Crystal, Space group, Case, Theory, Vacuum work function [eV]
Ba3Al2Si2 (010) surface, Immm, 12.8-Å-thick slab, r²SCAN, 3.17